Computed values

TiCrSi3C5 (P3m1, No. 156) by SevenNet-0 (machine-learned potential) → bulk modulus 180 GPa
BeAg2SiTe4 (I-4) by PET-OMat-S (machine-learned potential) → bulk modulus 45 GPa
NaGaSeTe (I212121, No. 24) by SevenNet-0 (machine-learned potential) → bulk modulus 19 GPa
CrCo2 (Immm, No. 71) by DFT (PBEsol) → bulk modulus 273 GPa
TiMoS4 (R3m, No. 160) by GFN1-xTB (tight binding) (remark: doubtful: it relaxed to a cell whose proportions differ from the given one's by over 8%) → bulk modulus 54 GPa
Co9CuPd2 (Immm) by DFT (PBEsol) → bulk modulus 222 GPa
Mg2ZnCdHf2O8 (Imm2, No. 44) by SevenNet-l3i5 (machine-learned potential) → bulk modulus 128 GPa
Y2ScIn3Se6 (C2/m, No. 12) by DFT (PBEsol) (remark: doubtful: it relaxed to a cell whose proportions differ from the given one's by over 8%) → bulk modulus 44 GPa
LaZnAl2Si (I4mm, No. 107) by DFT (PBEsol) → bulk modulus 87 GPa
Rb2Li4PSb (Pmm2, No. 25) by PET-MAD-S 1.6 (machine-learned potential) → bulk modulus 18 GPa
LiNaGa2S4 (I-4, No. 82) by DFT (PBEsol) → bulk modulus 41 GPa
CsCdAs (C2/m, No. 12) by DFT (PBEsol) → bulk modulus 16 GPa